Computed values

With r2SCAN, we obtain for Ge2SeTe (Cm, #8) (under biaxial strain of -2% in the (010) plane) a hole mass (harmonic mean over directions) of 0.180 m_e, an energy relative to the unstrained cell of 5.267 meV/atom and a mean in-plane stress, positive in tension of -1.609 GPa.

Calculations on AlGaSc2N4 (R3m, #160) (at 3 GPa) with PBE yield a hole mass (harmonic mean over directions) of 0.659 m_e.

Calculations on Cd4SSe2Te (Cm) (-1% uniaxial strain along [010]) with PBE yield a hole mass (harmonic mean over directions) of 0.150 m_e, an energy relative to the unstrained cell of 0.461 meV/atom and a uniaxial stress, positive in tension of -0.444 GPa.

Calculations on TaLaBa2O6 (C2/m, #12) with r2SCAN+rVV10 (remark: doubtful) yield a hole mass (harmonic mean over directions) of 1.813 m_e.